| compound | system | functional | ¹⁷O nuclear quadrupole coupling e²Qq/h [MHz] | ∫(ρ↑ − ρ↓) dV over the atom's Voronoi cell [electrons] |
|---|---|---|---|---|
| monoclinic HfO2 | defect pair of O-site S and O-site S, charge -1, spin 1/2, on the O site with 3 Hf at a mean 2.08 Å and the O site with 3 Hf at a mean 2.08 Å, about C1 symmetry, nucleus: O with 3 Hf at 2.00 to 2.13 Å, 3.28 Å from the atom with the most spin | r²SCAN on HSE06 geometries | 0.85 | 0.067 |